Simulation summary

HSE06 on r²SCAN geometries run on indium zinc oxide (amorphous, 1 In per 3 Zn), O atom (bonded to 1 In and 3 Zn; 2.82 Å from the defect) at an O vacancy (charge 0; the missing O was bonded to 2 In and 2 Zn; nearest metals In at 1.5 Å, In at 2.0 Å, Zn at 2.5 Å, Zn at 2.9 Å and Zn at 3.0 Å) (remark: such values missed their lab check; a learned potential made the glass; includes a lasting rearrangement of the glass; the sign means little, as η is near 1) finished: oxygen-17 quadrupolar coupling C_Q = -3.05 MHz
HSE06 on r²SCAN geometries run on amorphous Ga-Zn oxide (Ga:Zn = 5:1), O atom (bonded to 2 Ga and 1 Zn at 1.85 to 1.99 Å), defect-free, quenched sample 3 (remark: such values missed their lab check; a learned potential made the glass) finished: oxygen-17 quadrupolar coupling C_Q = 5.19 MHz
r2SCAN run on amorphous In-Ga-Zn-O (In:Ga:Zn = 3:2:1), O atom (bonded to 2 In and 1 Ga at 1.88 to 2.26 Å), quenched sample no. 5, free of defects (remark: such values missed their lab check; a learned potential made the glass) finished: oxygen-17 quadrupolar coupling C_Q = 4.59 MHz, asymmetry parameter η of the electric field gradient tensor = 0.83
r2SCAN run on amorphous In-Ga-Zn-O (In:Ga:Zn = 2:3:1), O atom (bonded to 2 In and 1 Ga; 3.40 Å from the defect) at interstitial H (charge +1; as a hydroxyl; nearest metals Ga at 2.5 Å, Zn at 2.6 Å, Zn at 2.8 Å, In at 2.9 Å and In at 2.9 Å) (remark: such values missed their lab check; a learned potential made the glass) finished: oxygen-17 quadrupolar coupling C_Q = 5.60 MHz, asymmetry parameter η of the electric field gradient tensor = 0.40
r2SCAN run on amorphous In-Ga oxide (In:Ga = 1:1), O atom (bonded to 1 In and 2 Ga; 3.81 Å from the defect) at an O vacancy (charge +2; the missing O was bonded to 1 In and 2 Ga; nearest metals In at 2.2 Å, Ga at 2.4 Å, Ga at 2.8 Å, In at 2.9 Å and In at 3.4 Å) (remark: such values missed their lab check; a learned potential made the glass; includes a lasting rearrangement of the glass) finished: oxygen-17 quadrupolar coupling C_Q = -4.93 MHz, asymmetry parameter η of the electric field gradient tensor = 0.64
HSE06 on r²SCAN geometries run on amorphous Ga-Zn oxide (Ga:Zn = 1:5), O atom (bonded to 4 Zn; 3.04 Å from the defect) at interstitial H (charge -1; as H on metal; nearest metals Zn at 1.7 Å, Zn at 1.7 Å, Ga at 2.9 Å, Zn at 3.2 Å and Zn at 3.2 Å) (remark: such values missed their lab check; a learned potential made the glass; usually not the lowest form at this charge) finished: oxygen-17 quadrupolar coupling C_Q = 2.55 MHz
r2SCAN run on low-density a-InGaZnO4 (ρ = 4.75 g/cm³), O atom (bonded to 2 In and 2 Zn; to 2 In and 1 Zn without the defect; 3.04 Å from the defect) at two interstitial H from a split H2 (charge 0; as one H on metal and a hydroxyl; the metals nearest to either H are Zn at 1.6 Å, Ga at 2.5 Å, Zn at 2.5 Å, Ga at 3.2 Å and In at 3.7 Å) (remark: such values missed their lab check; a learned potential made the glass; the sign means little, as η is near 1) finished: oxygen-17 quadrupolar coupling C_Q = -2.34 MHz, asymmetry parameter η of the electric field gradient tensor = 0.94
LAK on r²SCAN geometries run on indium gallium oxide (amorphous, 1 In per 5 Ga), O atom (bonded to 1 In and 2 Ga; 2.31 Å from the defect) at interstitial H (charge -1; as a hydroxyl; nearest metals Ga at 2.5 Å, In at 2.7 Å, Ga at 2.7 Å, Ga at 2.9 Å and Ga at 2.9 Å) (remark: such values missed their lab check; a learned potential made the glass; metals trap two of the electrons, and in HSE06 such forms are almost never as stable as charge +1) finished: oxygen-17 quadrupolar coupling C_Q = 5.02 MHz
HSE06 on r²SCAN geometries run on amorphous In-Ga-Zn oxide (In:Ga:Zn = 1:4:1), O atom (bonded to 1 In and 2 Ga at 1.84 to 2.17 Å), defect-free, quenched sample 5 (remark: such values missed their lab check; a learned potential made the glass) finished: oxygen-17 quadrupolar coupling C_Q = 6.38 MHz
r2SCAN run on amorphous In-Ga-Zn oxide (In:Ga:Zn = 1:2:1), O atom (bonded to 1 In, 1 Ga and 1 Zn at 1.82 to 2.05 Å), defect-free, quenched sample 6 (remark: such values missed their lab check; a learned potential made the glass) finished: oxygen-17 quadrupolar coupling C_Q = 4.98 MHz, asymmetry parameter η of the electric field gradient tensor = 0.57
r2SCAN run on indium zinc oxide (amorphous, 1 In per 2 Zn), O atom (bonded to 2 In and 1 Zn; 3.83 Å from the defect) at interstitial H (charge -1; as a hydroxyl; nearest metals Zn at 2.5 Å, In at 2.8 Å, Zn at 2.9 Å, Zn at 3.1 Å and In at 3.1 Å) (remark: such values missed their lab check; a learned potential made the glass; it may ionize in a larger cell; metals trap two of the electrons, and in HSE06 such forms are almost never as stable as charge +1) finished: oxygen-17 quadrupolar coupling C_Q = 2.99 MHz, asymmetry parameter η of the electric field gradient tensor = 0.86
HSE06 on r²SCAN geometries run on amorphous Ga-Zn oxide (Ga:Zn = 1:1), O atom (bonded to 1 Ga and 2 Zn; to 2 Ga and 1 Zn without the defect; 3.69 Å from the defect) at interstitial H (charge -1; as a hydroxyl; nearest metals Ga at 2.4 Å, Zn at 2.5 Å, Zn at 2.5 Å, Ga at 2.8 Å and Ga at 3.0 Å) (remark: such values missed their lab check; a learned potential made the glass; metals trap two of the electrons) finished: oxygen-17 quadrupolar coupling C_Q = -3.47 MHz